MACE-MPA-0+D3(BJ) (machine-learned potential) run on In₅P₃SO₂ (Pmm2) finished: volume = 24 Å³ per atom
BEEF-vdW run on ordered InAs₀.₄Sb₀.₆ (Imm2), -4.5% isotropic strain within the (001) plane finished: volume = 33 Å³ per atom